| crystal | theory | density of states within about 0.2 eV of the Fermi energy [states/eV per atom] | mean carrier speed at the Fermi energy [10⁵ m/s] |
|---|---|---|---|
| hcp gallium | HISS | 0.351 | 18.04 |